native oxide of Co metal (wurtzite CoO(0001) model, 5.7 bridging OH groups per nm²), HfCl4 adsorbed on a full inhibitor layer of butylphosphonic acid (bound by BuPO3H2 → PC4H10O3* + H*; 2.8 per nm²), in-plane cell area 1.40 nm²; r2SCAN+rVV10 (remark: it binds more strongly between the inhibitors); minimum Cl(molecule)–H(inhibitor) distance: 2.53 angstrom; minimum Hf(molecule)–O(inhibitor) distance: 2.06 angstrom; Hf height of the precursor above the pristine layer's top heavy atom: -1.5 angstrom; net Bader charge on the adsorbed molecule: -0.11 e